Simulation summary

formula	symmetry	system	theory	result
ordered CaNbSn0.5Ge0.5	Cmcm	-	r²SCAN	longest distance from Sn to its first shell of neighbours 3.363 Å
ordered Cu2Sn0.5Ge0.5Te3	Cm	-1% [010] uniaxial strain	r²SCAN	longest distance from Sn to its first shell of neighbours 2.860 Å; mean transverse strain 0.281 %
tin monoxide (SnO)	Cmce	at a pressure of 4 GPa	HSE06+D3	longest distance from Sn to its first shell of neighbours 2.378 Å; change in volume -11.06 %
SnInAu8Pd2	P-1	-	r²SCAN	longest distance from Sn to its first shell of neighbours 3.019 Å
Sn2Si4C3Ge3	Pmm2	-2% equibiaxial strain in (010)	r²SCAN	longest distance from Sn to its first shell of neighbours 2.221 Å; strain normal to the (010) plane 1.274 %
TlI-type tin monosulfide	-	-	HSE06	longest distance from Sn to its first shell of neighbours 2.903 Å
Sn3GeSi8	Cm	-2.25% [001] uniaxial strain	r²SCAN	longest distance from Sn to its first shell of neighbours 2.719 Å; mean transverse strain 0.421 %
SnIn5Ru6	Cmmm	-2% equibiaxial strain in (001)	r²SCAN	longest distance from Sn to its first shell of neighbours 2.731 Å; strain normal to the (001) plane 2.241 %
ordered Cu2Zn0.5Cd0.5SnS4	C2	+2% equibiaxial strain in (001)	HSE06	longest distance from Sn to its first shell of neighbours 2.453 Å; strain normal to the (001) plane -1.525 %
Sn2Cu3Pd4	C2/m	-2% equibiaxial strain in (100)	r²SCAN	longest distance from Sn to its first shell of neighbours 2.913 Å; strain normal to the (100) plane 2.177 %
cadmium tin arsenide (CdSnAs2)	Ama2	+1.5% equibiaxial strain in (001)	r²SCAN	longest distance from Sn to its first shell of neighbours 2.738 Å; strain normal to the (001) plane -1.837 %
ordered PbSnS1.5Te0.5	Pmm2	-1.2% [100] uniaxial strain	r²SCAN	longest distance from Sn to its first shell of neighbours 3.316 Å; mean transverse strain 0.453 %
Ti3Sn	Cmcm	-	r²SCAN	longest distance from Sn to its first shell of neighbours 3.054 Å
SnHf2O	Fdd2	at a pressure of 2 GPa	r²SCAN	longest distance from Sn to its first shell of neighbours 3.310 Å; change in volume -1.436 %
Cd2PbSnBr4I4	P-1	+0.75% equibiaxial strain in (100)	r²SCAN+rVV10	longest distance from Sn to its first shell of neighbours 3.190 Å; strain normal to the (100) plane -0.370 %
Sn5Au6	C2/c	+0.75% equibiaxial strain in (001)	r²SCAN	longest distance from Sn to its first shell of neighbours 3.047 Å; strain normal to the (001) plane -3.568 %
Sn2HfTe6	C2/m	-1.5% [001] uniaxial strain	r²SCAN+D3(BJ)	longest distance from Sn to its first shell of neighbours 3.019 Å
SnBiS	C2/m	at 3 GPa	r²SCAN+rVV10	longest distance from Sn to its first shell of neighbours 2.423 Å; change in volume -7.760 %
PbSnMgTe3	Imm2	+3% biaxial strain in the (100) plane	HSE06	longest distance from Sn to its first shell of neighbours 3.362 Å; strain normal to the (100) plane -1.829 %
HfSnS4	C2/m	+3% biaxial strain in the (100) plane	HSE06+D3	longest distance from Sn to its first shell of neighbours 2.620 Å; strain normal to the (100) plane -1.802 %
Sn3MoS6Se2	C2/m	at a pressure of 2 GPa	r²SCAN	longest distance from Sn to its first shell of neighbours 2.686 Å; change in volume -4.495 %
Hg2SnZn3S6	P1	-3.6% [100] uniaxial strain	HSE06	longest distance from Sn to its first shell of neighbours 2.854 Å; mean transverse strain 1.531 %
SnCd2Pb2Se5	P-1	at a pressure of 2 GPa	r²SCAN	longest distance from Sn to its first shell of neighbours 3.052 Å; change in volume -3.230 %
SnC2N2Se2	P-1	at a pressure of 3 GPa	r²SCAN+rVV10	longest distance from Sn to its first shell of neighbours 2.307 Å; change in volume -11.91 %